{"formula": "zinc-blende BP", "sg": "F-43m", "xc": "DFT-PBE", "calculated energy gap [eV]": 1.25, "lab value": "band gap 2.0 eV (zinc blende)"}
{"formula": "V2Al5(100) surface", "sg": "P4/mbm", "case": "4.5 Å slab", "xc": "DFT-PBE", "remark": "doubtful: it includes the strain energy of another functional's geometry", "surface energy σ [J m⁻²]": 2.06}
{"formula": "Na3LiS4", "sg": "P-6m2", "case": "(11-20) surface, 8.6 Å film", "xc": "vdW-DF", "VBM depth below vacuum [eV]": 4.04}
{"formula": "NaAgH2F4(010) surface", "sg": "C2/m", "case": "3.5 Å slab", "xc": "SevenNet-0 (machine-learned potential)", "surface energy σ [J m⁻²]": 0.17}
{"formula": "theta-CuGa2", "sg": "P4/mmm", "case": "(001) surface, 11.5 Å film", "xc": "rSCAN", "vacuum work function [eV]": 4.90}
{"formula": "Al", "sg": "Fm-3m", "case": "(001) surface, 22.1 Å film", "xc": "r²SCAN+D3(BJ)", "vacuum work function [eV]": 4.37, "lab value": "work function 4.41 eV (fcc, (001) face)"}
{"formula": "Ni3C(10-10) surface", "sg": "R-3c", "case": "6.5 Å slab", "xc": "DFT-PBEsol", "remark": "doubtful", "density of states within about 0.2 eV of the Fermi energy [states/eV per atom]": 0.595}
{"formula": "ZrSnS4", "sg": "P2/m", "xc": "rSCAN", "remark": "doubtful: it includes the strain energy of another functional's geometry", "ΔHf [eV per atom]": -1.09}